First-principles data

Crystal  Symmetry  System  Functional  Result
WOs3  P6_3/mmc  -  GGA-PBE  volume 15 Å³/atom
ZrTiAs  P-62m  -  GGA-PBEsol  net magnetic moment 0.0 μB/atom
VO(AsO4)  P4/n  -  r²SCAN  net magnetic moment 0.0 μB/atom
V4W3Os5  P4/mmm  -  r²SCAN  formation energy -0.1 eV/atom
Cs2Cd3Nb2S9  P1  gap: G0W0, wavelength: 589, thickness: 500  G0W0@r2SCAN  calculated band gap by G0W0 to which the spectrum is moved 3.59 eV
ordered Rb0.5K0.5FeO2  C222_1  -  r²SCAN  density 3.75 g/cm³; energy above competing phases 7 meV/atom; cohesive energy 4.57 eV/atom
Rb3Al2(PO4)3  Cmc2_1  -  r²SCAN  net magnetic moment 0.0 μB/atom
RhPS  P2_13  -  DD-r2SCANH with spin-orbit coupling  excess of the least direct gap over the band gap by DD-r2SCANH 0.25 eV
V3B4P  P-6m2  -  GGA-PBE  bulk modulus 254 GPa
Sr2H3I  P-3m1  -  HSE  calculated band gap 3.0 eV
cubic CsPbCl3  -  -  HSEsol  calculated band gap 2.5 eV
Sr3GeO  Pnma  -  r²SCAN  net magnetic moment 0.0 μB/atom
RhPd8Pb  P4/m  -  GGA-PBE  formation energy -0.1 eV/atom
Ca2Ni3F12  P1  -  r2SCAN+U  density 3.83 g/cm³; energy above competing phases 27 meV/atom
ordered Mg0.25Zn0.75Ir  P4/mmm  -  r²SCAN  bulk modulus 209 GPa
Ti3NbSb2  Immm  -  GGA-PBE  shear modulus 39 GPa; Young's modulus 106 GPa